## dissociation of adsorbed N₂H₄ into adsorbed NH₂NH and H on CH₂CHCH₂-precovered Ir(111) (2.9 CH₂CHCH₂ per nm²), slab cell with a surface area of 1.03 nm²
RPBE//rev-vdW-DF2 results
remark: the layer rearranges into a higher form than its reference, and a lower one may exist
reverse activation barrier from the separately adsorbed products: 0.78 eV